Calculated properties

Q: What does r²SCAN+rVV10 give for Ba2Se3 in I4_1md?
A: The formation energy from the elements is -1.90 eV per atom.

As measured, MgSe (phase not stated) has a formation enthalpy of -272.9 kJ/mol.
Task: estimate the r²SCAN+rVV10 result for MgSe in I4/m.
Answer: formation energy from the elements -1.34 eV per atom

Task: estimate the r²SCAN result for Cu3MgY3 in Cmcm.
Answer: formation energy from the elements -0.19 eV per atom

Q: What does r²SCAN+rVV10 give for C4H2N2O4 in P212121?
A: The formation energy from the elements is -0.64 eV per atom.

Q: What does r²SCAN give for La2MgY2 in C2/m?
A: The formation energy from the elements is 0.04 eV per atom.

Q: What does r²SCAN+rVV10 give for Bi12LaNi4 in Im-3?
A: The formation energy from the elements is -0.13 eV per atom.

Q: What does r²SCAN+rVV10 give for Au3Ba2GaSb4 in P-4m2?
A: The formation energy from the elements is -0.64 eV per atom.

Q: What does r²SCAN+rVV10 give for Ca2YbTe3 in P-3m1?
A: The formation energy from the elements is -1.89 eV per atom.

Task: estimate the r²SCAN result for C2Mn3 in Pnma.
Answer: formation energy from the elements 0.02 eV per atom

Task: estimate the r²SCAN result for Au4CaGa2Sc in R-3m.
Answer: formation energy from the elements -0.59 eV per atom

Q: What does r²SCAN+rVV10 give for AcBr6KSn in P4_2nm?
A: The formation energy from the elements is -1.68 eV per atom.

Q: What does r²SCAN give for Cu2F8Hg in P4/mcc?
A: The formation energy from the elements is -1.57 eV per atom.

Q: What does r²SCAN give for Ni9ZnZr2 in P4/mmm?
A: The formation energy from the elements is -0.31 eV per atom.

Q: What does r²SCAN give for DyGe2Ni in Cmcm?
A: The formation energy from the elements is -0.75 eV per atom.

Q: What does r²SCAN give for Pt2InSe3 in P-3m1?
A: The formation energy from the elements is -0.52 eV per atom.

Q: What does r²SCAN give for In4MgSn5 in P4/mmm?
A: The formation energy from the elements is 0.10 eV per atom.